DFT results

compound	case	functional	remark	O K-edge XANES onset shift (same atom, with defect minus without) [eV]	O K-edge absorption centroid shift relative to the same atom without the defect [eV]
non-crystalline In-Zn oxide of metal composition In:Zn = 1:1	O atom (neighbours In at 2.05 Å (which has 4 O), In at 2.06 Å (5 O), In at 2.15 Å (6 O); 3.3 Å from the defect) at an O vacancy (charge +2; the missing O was bonded to 4 In; nearest metals In at 2.3 Å, In at 2.5 Å, In at 2.7 Å, In at 2.8 Å and Zn at 3.1 Å)	LAK with a full core hole on r2SCAN geometries	such values missed their lab check; a learned potential made the glass; includes a lasting rearrangement of the glass	-0.32	0.27